Crystal; Space group; Functional; Colour CIELAB (L*); Colour CIELAB (a*); Colour CIELAB (b*); Colour CIELAB (C*)
VCrRh; P4/nmm; r²SCAN; 82; 0.00; 0.00; 0.00
Zr₂IrGa₈; P4/mmm; r²SCAN; 79; -1; 4; 4
MnB₄ (manganese tetraboride); Pnnm; r²SCAN; 72; 1; 0.00; 1
Ca5Pd2Au2; Cmce; r²SCAN; 80; 0.00; 14; 14
Rh₄In₃Sn; I4/mmm; r²SCAN; 74; -3; 2; 3
V₄Cr₃Pt; P4/mmm; r²SCAN; 80; 0.00; -3; 3
LaIn₂; P6/mmm; r²SCAN; 79; 2; 5; 5
Sc2Pt2Al3Si; Cm; r²SCAN; 77; 1; 3; 3
LaSbTe; Pnma; r²SCAN+rVV10; 65; 5; -5; 7
LaScS₂; R3m; r²SCAN; 63; 18; 29; 34
Y4SbSe3; I4/mmm; r²SCAN+rVV10; 44; 19; -11; 22
Mg2CuGa; P21/m; r²SCAN; 86; 2; -3; 3